1. SrMgH4 (strontium magnesium hydride) (P4/mmm): PET-OMat-S (machine-learned potential) mean atomic volume 13 Å3/atom
2. Hf4S5TeSe2 (Cm): DFT (PBEsol) mean atomic volume 24 Å3/atom